Task: estimate the PBEsol result for H-doped perovskite SrTiO3 (2 interstitial H, 1 Sr-site vacancy in 4 formula units) (clamped single-domain crystal at 0 K, lowest-energy atomic arrangement found, optimized at zero stress, space group Cm, referred to pseudocubic axes a ≤ b ≤ c) (remark: the same calculation in r2SCAN+rVV10 missed its lab check; seems to include a switch that may be irreversible; the cell is polar, so this may be a frozen ferroelectric's response; omits the quantum motion that keeps real SrTiO3 non-polar).
Answer: b-axis large-signal dielectric constant κ for a ±1 MV/cm field swing 259, polarization change ΔP along b under a field of 1 MV/cm applied in the stiffer sense 5.66 μC/cm2, volumetric capacitive energy density at 1 MV cm⁻¹ along b, for the field sign giving the smaller induced polarization 2.57 J/cm³, field-induced polarization at 1 MV/cm along b in the softer sense 40.03 μC/cm2 and Wst (1 MV/cm, E ∥ b, softer sense) 3.30 J/cm³

Task: estimate the RPBE ΔSCF on r2SCAN+rVV10 geometries result for a surface Ni atom (bonded to 6 Al and 4 Ni, and to N of the adsorbate; 0.2 Å below the adsorbate-free surface's top heavy atom) beside intact adsorbed Co(CO)3(NO) on pristine NiAl (110) facet (θ = 1.08 nm⁻²) (remark: its lab check passed, but had no case like this).
Answer: Ni 2p3/2 XPS peak position on a Fermi-referenced binding-energy scale calibrated with one measured line 853.03 eV and Ni 2p3/2 binding energy shift relative to the substrate peak 0.16 eV

Task: estimate the LDA on r2SCAN geometries result for slip by 1/6[11-2] on (111) in gallium arsenide (GaAs) (F-43m) (glide set, p = 10×10²⁰ cm⁻³) (remark: not checked against measurements).
Answer: γ_usf with in-plane atomic positions held fixed and relaxation along the plane normal 1104 mJ/m² and generalized stacking fault energy (GSFE) at the end of the slip path, relaxed only normal to the fault plane 48.9 mJ/m²

Q: What does HSE06 give for a self-trapped hole center in a-InGaZnO4 (peroxide configuration, q = +2) (on atoms within a few angstroms of one oxygen site at the valence band top, originally bonded to zinc at 1.87 and 1.90 Å and indium at 2.06 Å) (remark: a learned potential made the glass; not checked against measurements, and a related check on crystals missed; a single hole may be bound too weakly; one site in one model; a lower form of another sort isn't counted)?
A: The effective Hubbard correlation energy U of the defect is -0.64 eV.

Task: estimate the r2SCAN + Landauer transport result for B solute at the (11-24)[1-100] STGB in hcp Ru (interstitial solute, N/A = 3.1 nm⁻²) (remark: this method missed its lab check on pure metals' clean boundaries; may not be converged).
Answer: solute-induced increase in specific grain boundary resistance -0.054 fΩ m², RA product 0.689 fΩ m², electron reflection coefficient R (mean) 54.8 % and specific Landauer conductance (per unit area) 0.7960 ×10¹⁵ S/m²

Q: What does LAK on r2SCAN geometries give for a Zn atom (neighbours O at 1.88, 2.02, 2.09 and 2.09 Å; H at 1.77 Å; nearest metal Ga at 2.88 Å; 1.77 Å from the defect) at interstitial H (charge 0; as H on metal; nearest metals Zn at 1.8 Å, Ga at 2.4 Å, Ga at 2.6 Å, Ga at 3.1 Å and Ga at 3.3 Å) in a-InGaZnO (In:Ga:Zn = 1:3:2) (remark: a learned potential made the glass; this form is never the stable one in HSE06)?
A: The s-like net spin within the atom's PAW radius is -0.013 electrons, the on-site p spin magnetisation within the PAW radius is 0.010 electrons and the local d spin magnetization in the PAW sphere is 0.078 electrons.

Q: What does r2SCAN+rVV10 give for the reaction In* + AlCl3(g) → [1 Al in In's place]* + InCl3(g) at a top In atom (originally bonded to 5 O) on adsorbate-free In2O3(111) (bixbyite) (cell area 1.78 nm²) (remark: not checked against measurements)?
A: The reaction energy ΔE of the surface conversion is -0.76 eV.

Task: estimate the r2SCAN result for a vacant N site paired with a Li-for-Ga substitution in α-gallium nitride (lowest-energy structure taken separately for each charge) (remark: not checked against measurements).
Answer: lowest eigenvalue of the elastic dipole tensor in charge state +1, with the Fermi level at the VBM (positive for lattice expansion) 7.3 eV, middle principal elastic dipole moment at charge +1, Fermi level at VBM (sign convention: positive expands the crystal) 10.7 eV and highest elastic dipole principal value for the defect with charge +1, Fermi level at the top of the valence band (expansion positive) 12.1 eV

Q: What does PBEsol give for wurtzite GaN with Y on 33.3% of the cation sites ((0001) film at -2% biaxial strain, one quasi-random Ga32Y16N48 cell, uniform polarization reversal through the layered hexagonal structure) (remark: not checked against measurements)?
A: The polarization reversal barrier is 382.1 meV per formula unit and the ΔE(reversed − initial), same dopant site occupancy is 1.5 meV per formula unit.

Task: estimate the r2SCAN + transition-state theory with r2SCAN vibrations result for Lu on Al's site paired with one Al vacancy in Al2Lu (Fd-3m) (remark: this method missed its lab check on diffusion in compounds).
Answer: log10 of the defect diffusion coefficient in cm²/s at 300 °C -14.1

Task: estimate the LAK on r2SCAN geometries result for an In atom (bonded to 6 O; 3.92 Å from the defect) at interstitial H (charge -1; as H on metal; nearest metals In at 1.8 Å, Ga at 2.1 Å, In at 2.3 Å, Ga at 3.3 Å and In at 3.4 Å) in amorphous In-Ga-O with In:Ga = 1:1 (remark: such values missed their lab check, which had only other elements; a learned potential made the glass; usually not the lowest form at this charge).
Answer: indium-115 quadrupolar coupling C_Q -222 MHz

Task: estimate the HSE06 ΔSCF on r2SCAN+rVV10 geometries result for a surface Al atom (bonded to 3 N, and to C of the adsorbate; 0.1 Å above the adsorbate-free surface's top heavy atom) beside reacted AlMe3 (split into C2H6Al (on Al and N) and CH3 (on Al)) on pristine AlN (10-10) facet (θ = 1.08 nm⁻²) (remark: its lab check passed, but had no case like this; its calibration, in a metal, may not carry over; other products may be lower).
Answer: Al 2p3/2 BE (vs. E_vac of the adsorbate-free surface, one-point calibration to experiment) 77.34 eV

Q: What does ωB97M-V//ωB97X-D3(BJ) give for the unimolecular decomposition RuO2H⁻ → O + Ru(O)H⁻ in vacuum (remark: not checked against measurements; unsure, as CCSD(T) disagrees; a ground state's spin is unsure)?
A: The ΔE_diss(0 K) is 6.48 eV.

Task: estimate the ωB97M-V//ωB97X-D3(BJ) result for the gas-phase ion-pair formation e⁻ + Ir(CO)2(NO) → Ir(CO)(NO)⁻ + CO⁺ + e⁻ (remark: not checked against measurements; spin-contaminated).
Answer: thermochemical threshold at 0 K 14.30 eV

Q: What does PBEsol on HSE06 geometries give for a vacant O site paired with a Sn-for-Si substitution in alpha-quartz silica (P3221) (charge +1, spin 1/2, about C1 symmetry, nucleus: O with 1 Si at 1.60 Å and 1 Sn at 1.93 Å, 1.93 Å from the atom with the most spin) (remark: this charge is never the stable one)?
A: The isotropic hyperfine interaction with the oxygen-17 nucleus is -58.5 MHz, the b(¹⁷O) in A∥ = a + 2b is -12.5 MHz, the e²qQ/h for ¹⁷O is -5.63 MHz and the spin density integrated over the atom's Voronoi cell is 0.078 electrons.

Q: What does harmonic transition-state theory on rev-vdW-DF2 give for the elementary step SiClI2* → SiI2* + Cl* over the silicon-terminated (021) facet of C49-phase TiSi2 (axis convention a < c < b) (remark: this method missed its lab check on barriers; the surface itself rearranges; an adsorbate has partly split; the barrier may be far too high, as the path may not begin at the reactant's lowest pose)?
A: The log10 of the forward rate coefficient in s⁻¹ at 200 °C is 4.3, the log10 of the forward rate coefficient in s⁻¹ at 300 °C is 5.7 and the log10 of the forward rate coefficient in s⁻¹ at 400 °C is 6.7.

Task: estimate the r2SCAN+SOC result for SrAg2Ge2 (I4/mmm) (remark: not checked against measurements).
Answer: squared Drude plasma frequency (ħω_p)² along a 23.4 eV² and cc component of the squared intraband plasma frequency, (ħω_p,cc)² 36.6 eV²

Task: estimate the r2SCAN+SOC result for Mg2Ru5B4 (Pbam) (r2SCAN-optimized geometry with lattice parameters c < a < b).
Answer: ρλ along the a axis at constant λ 33.2 ×10⁻¹⁶ Ω m², ρ₀λ product along b (constant mean free path approximation) 20.3 ×10⁻¹⁶ Ω m², ρ₀λ product along c (constant mean free path approximation) 11.3 ×10⁻¹⁶ Ω m² and ρ×λ figure of merit (constant mean free path, from the isotropic average of the conductivity tensor) 17.9 ×10⁻¹⁶ Ω m²

Q: What does detailed balance with unit sticking on RPBE//rev-vdW-DF2 give for HF(ads) on IrSi(011) (b < a < c setting) with outermost Si layer (remark: the same calculation in rev-vdW-DF2 missed its lab check on binding energies)?
A: The common logarithm of the desorption rate coefficient k_des in s⁻¹ at 200 °C is 13.0, the common logarithm of the desorption rate coefficient k_des in s⁻¹ at 300 °C is 13.1 and the common logarithm of the desorption rate coefficient k_des in s⁻¹ at 400 °C is 13.1.

Task: estimate the optB86b-vdW on r2SCAN geometries result for dissolved Ag in zirconium nitride (ZrN) (Fm-3m) (rich limits from the elemental reference phases or the onset of spontaneous vacancy formation, neglecting secondary compound phases) (remark: the same calculation in r2SCAN missed its lab check).
Answer: equilibrium activation energy Q for diffusion via Zr vacancies in the Zr-rich limit, measured from its lowest-energy site 6.33 eV, Q (V_N mechanism, equilibrium, Zr-rich, from the most stable site) 3.25 eV, Q (V_Zr mechanism, equilibrium, N-rich, from the most stable site) 3.35 eV and equilibrium activation energy Q for diffusion via N vacancies in the N-rich limit, measured from its lowest-energy site 11.54 eV

Task: estimate the scalar-relativistic ωB97M-V result for the isolated neutral Co–Tl diatomic system (lowest state found, classical two-body scattering using the repulsive portion of V(R), COM collision energy) (remark: not checked against measurements).
Answer: transport cross section at 100 eV 4.73 Å², transport cross section at 300 eV 2.97 Å², transport cross section at 1000 eV 1.66 Å² and transport cross section at 3000 eV 0.922 Å²

Task: estimate the rev-vdW-DF2 result for the reaction Ta(NH3)F5* → Ta(NH2)F5* + H* on N-terminated ε-TaN(10-11) (remark: this method missed its lab check; the barrier may be far too high, as the path may not begin at the reactant's lowest pose).
Answer: activation barrier relative to the adsorbed reactant 1.69 eV

Task: estimate the DD-PBE0 on HSE06 geometries result for a vacant Ga site in monoclinic gallium(III) oxide (charge -2, spin 1/2, on the Ga site with 4 O at a mean 1.84 Å, about Cs symmetry, nucleus: O with 4 Ga at 1.87 to 2.10 Å, 2.72 Å from the atom with the most spin, mean of 2 alike) (remark: the state is in doubt).
Answer: isotropic hyperfine interaction with the oxygen-17 nucleus -4.40 MHz, b(¹⁷O) in A∥ = a + 2b -4.81 MHz, e²qQ/h for ¹⁷O -2.33 MHz and spin density integrated over the atom's Voronoi cell 0.024 electrons

Q: What does optB88-vdW on rev-vdW-DF2 geometries give for an ordered monolayer of the amine C18H39N (R-NH2 → RNH2*, R = octadecyl) on TiO2 (anatase, (101) surface, no adsorbates) (3.45 molecules/nm², 2 per cell) (remark: this kind of calculation missed its lab check; such changes were mostly too negative)?
A: The WF shift vs. uncoated substrate (flat-band vacuum-level step) is -2.19 eV.

Q: What does r2SCAN-D4/SMD//B3LYP-D4 with no outer waters give for the aqueous conversion of [CuBr(H2O)3] (distorted tetrahedral, singlet) to [CuBr(H2O)2] (T-shaped, singlet) (water in the balanced reaction taken as liquid) (remark: not checked against measurements)?
A: The standard Gibbs energy change (ΔG°, 25 °C) is -10.0 kJ mol⁻¹.

Task: estimate the r2SCAN+rVV10//rev-vdW-DF2 result for the reaction NH3* → NH2* + H* on Ir(111) precovered with 1.9 (EtCp) per nm² (1.61 nm² cell) (remark: the same calculation in rev-vdW-DF2 missed its lab check on clean surfaces' barriers).
Answer: activation barrier relative to the adsorbed reactant 1.24 eV and reverse barrier referenced to the products adsorbed separately 0.91 eV

Q: What does optB88-vdW//rev-vdW-DF2 give for surface decomposition of AlCl2F* to AlClF* + Cl* on the Al termination of Al3Ti(110) (remark: the same calculation in rev-vdW-DF2 missed its lab check)?
A: The activation barrier relative to the adsorbed reactant is 0.31 eV and the apparent activation energy relative to the gas-phase reactant is -1.82 eV.

Task: estimate the rev-vdW-DF2 on r2SCAN+rVV10 geometries result for the reaction Si-O + H2O → Si-OH + H-O of one molecule with one Si-O bond in amorphous Y2Si2O7 network (at one 1.62 Å bond chosen for a low-energy saddle point, where the Si under attack has 4 O neighbours and the leaving O has 1 Si and 2 Y, its other bonds lying at 94° and 126° to this one) (remark: the same calculation in r2SCAN+rVV10 missed its lab check on reaction energies; a learned potential made the glass; other bonds change too; the search is unsure in glasses with a metal; the attacked bond doesn't fully break).
Answer: reaction energy ΔE referenced to the isolated molecule and the bare glass, negative if favorable 0.24 eV

Task: estimate the HSE06 on r2SCAN geometries result for an O atom (bonded to 2 In, 1 Ga and 1 Zn; 3.88 Å from the defect) at interstitial H (charge -1; as a hydroxyl; nearest metals Ga at 2.5 Å, Ga at 2.7 Å, In at 2.8 Å, In at 3.0 Å and Ga at 3.2 Å) in amorphous In-Ga-Zn oxide (In:Ga:Zn = 2:3:1) (remark: such values missed their lab check; a learned potential made the glass; it may ionize in a larger cell; metals trap two of the electrons, and in HSE06 such forms are almost never as stable as charge +1).
Answer: nuclear quadrupole coupling constant C_Q of ¹⁷O -3.36 MHz

Task: estimate the r2SCAN result for wurtzite-type AlN with magnesium substituted on 8.33% and silicon on 8.33% of the cation sites ((0001)-oriented film at +3% biaxial strain, single Al40Mg4Si4N48 special quasirandom structure) (remark: the same calculation in r2SCAN+rVV10 missed its lab check).
Answer: ε∞ perpendicular to c 4.30 and extraordinary component of the high-frequency dielectric tensor, E ∥ c 4.44

Task: estimate the HSE06-D3(BJ)//r2SCAN+rVV10 result for the etch step (*Si)SiH3 + H(g) → *Si• + SiH4(g) (H• breaking the last Si-Si back bond; once the site has reacted with 2 H2) on Si0.5Ge0.5(100)-(2×1), with one H on each dimer atom (at a site with one Si that starts bonded to H at 1.48, H at 1.49, H at 1.49 and Si at 2.35 Å, whose 2.35 Å bond breaks, 1.22 nm² cell) (remark: its k-points omit Γ, so the gap may be too wide; may include the relief of strain in an etched pit; one random arrangement of the alloy).
Answer: calculated band gap Eg of the thin slab after reaction (surface states included, any gas-phase product removed) 1.17 eV, highest occupied energy level of the slab relative to vacuum after the reaction step and removal of any gaseous product -4.92 eV and lowest unoccupied energy level of the slab relative to vacuum after the reaction step and removal of any gaseous product -3.75 eV

Task: estimate the transition-state theory on rev-vdW-DF2//r2SCAN+rVV10 result for the reaction [C5H7O2]* + Ru(dmbd)(CO)3 → [C5H7O2]Ru(dmbd)(CO)2* + CO (Ru(dmbd)(CO)3 = tricarbonyl(2,3-dimethylbutadiene)ruthenium) at a full inhibitor layer of acetylacetone (enol) (bound by Hacac → C5H7O2* + ½ H2; 3.4 per nm²), less one molecule per cell, on TiN(100) (clean surface) (1.78 nm² supercell, gas pressure 10 Pa) (remark: not checked against measurements; from a constrained structure, not a true saddle; its electronic state is in doubt; the final products' energy is unknown; with estimated vibrations).
Answer: log10 of the site-normalized net reaction rate in s⁻¹ at 150 °C, with competing channels neglected -35.2, log10 of the site-normalized net reaction rate in s⁻¹ at 250 °C, with competing channels neglected -29.1 and log10 of the site-normalized net reaction rate in s⁻¹ at 350 °C, with competing channels neglected -25.0